According to DFT-r2SCAN, ZnGeF₄ (space group R3̄m) has a theoretical density of 4.41 g/cm^3, a signed distance to the hull of all other phases (positive above) of 99 meV per atom and an energy of cohesion of 3.80 eV/atom.

Measurements on PbTiO3 (P4mm) find a density of 7.9 g/cm³ (single crystal). At the r2SCAN+rVV10 level, PbTiO3 (space group R-3) shows a theoretical density of 5.85 g/cm^3, a signed distance to the hull of all other phases (positive above) of 230 meV per atom and an energy of cohesion of 5.68 eV/atom.

According to r2SCAN+U, Y2NiSiO6 (space group P21/c) has a theoretical density of 4.87 g/cm^3 and a signed distance to the hull of all other phases (positive above) of 56 meV per atom.

According to DFT-r2SCAN, PtHfIrO₆ (space group Pmn2₁) has a theoretical density of 10.77 g/cm^3, a signed distance to the hull of all other phases (positive above) of 36 meV per atom, an energy of cohesion of 5.78 eV/atom and an electronic DOS g(EF) of 0.11 per eV per atom.

At the DFT-r2SCAN level, MoFeSi (space group P6̄2m) shows a theoretical density of 7.66 g/cm^3, an energy of cohesion of 5.28 eV/atom and an electronic DOS g(EF) of 0.309 per eV per atom.

At the DFT-r2SCAN level, Ni3Mo8N12 (space group C2/m) shows a theoretical density of 7.56 g/cm^3, a signed distance to the hull of all other phases (positive above) of 45 meV per atom, an energy of cohesion of 5.48 eV/atom and an electronic DOS g(EF) of 0.29 per eV per atom.

According to r2SCAN+U, CuHgO2 (space group P21/c) has a theoretical density of 9.47 g/cm^3.

At the r2SCAN+U+rVV10 level, Nb₂VO₇ (space group Pnna) shows a theoretical density of 5.13 g/cm^3 and a signed distance to the hull of all other phases (positive above) of 48 meV per atom.

According to r2SCAN+rVV10, CdMoTe₂ (space group Cm) has a theoretical density of 6.03 g/cm^3, a signed distance to the hull of all other phases (positive above) of 90 meV per atom, an energy of cohesion of 3.38 eV/atom and an electronic DOS g(EF) of 0.27 per eV per atom.

At the r2SCAN+U level, WMo₃O₈ (space group C2/m) shows a theoretical density of 7.02 g/cm^3 and an electronic DOS g(EF) of 0.034 per eV per atom.

According to DFT-r2SCAN, Hf₂W₄Co₆Si (space group R3̄m) has a theoretical density of 14.30 g/cm^3, a signed distance to the hull of all other phases (positive above) of 98 meV per atom, an energy of cohesion of 6.15 eV/atom and an electronic DOS g(EF) of 0.59 per eV per atom.

At the r2SCAN+rVV10 level, Bi₂ZrSnS₆ (space group P2₁/m) shows a theoretical density of 5.82 g/cm^3, a signed distance to the hull of all other phases (positive above) of 48 meV per atom and an energy of cohesion of 4.13 eV/atom.

At the r2SCAN+rVV10 level, Mo3Te5 (space group C2/m) shows a theoretical density of 7.47 g/cm^3, a signed distance to the hull of all other phases (positive above) of 39 meV per atom, an energy of cohesion of 4.08 eV/atom and an electronic DOS g(EF) of 0.22 per eV per atom.

According to DFT-r2SCAN, TiMnAs (space group P6̄2m) has a theoretical density of 6.70 g/cm^3, a signed distance to the hull of all other phases (positive above) of 25 meV per atom, an energy of cohesion of 4.33 eV/atom and an electronic DOS g(EF) of 0.52 per eV per atom.

According to DFT-r2SCAN, FeNi5Ge3 (space group Pnma) has a theoretical density of 8.94 g/cm^3, an energy of cohesion of 4.57 eV/atom and an electronic DOS g(EF) of 0.47 per eV per atom.

At the DFT-r2SCAN level, YZnGaO₄ (space group P31m) shows a theoretical density of 5.58 g/cm^3, a signed distance to the hull of all other phases (positive above) of 55 meV per atom and an energy of cohesion of 5.40 eV/atom.